Computed values

Within DFT-PBEsol, Mn diffusion along the Σ19 (331)[1-10] symmetric tilt grain boundary in fcc Cu (remark: the same calculation in r2SCAN missed its lab check) is found to have an activation energy Q for diffusion parallel to [1-10], incl. any defect formation of 1.30 eV, an activation energy Q for diffusion parallel to [11-6], incl. any defect formation of 1.55 eV, an activation energy difference relative to bulk diffusion, along the easiest direction of -0.73 eV and an activation enthalpy of s·δ·D_gb relative to volume diffusion, lowest-energy direction of -0.89 eV. Within RPBE, Cl diffusion along the Σ9 (114)[1-10] symmetric tilt grain boundary in fcc Rh (remark: the same calculation in r2SCAN missed its lab check) is found to have an activation energy Q for diffusion parallel to [1-10], incl. any defect formation of 1.70 eV and an activation energy Q for diffusion parallel to [22-1], incl. any defect formation of 2.12 eV.